Simulation summary

Compound; Symmetry; Functional; Formation energy [eV per atom]
Ba2Lu2O5; P4/mmm, #123; r2SCAN meta-GGA; -3.34
Al2CdHfO6; P-6m2, #187; DFT (PBEsol); -2.19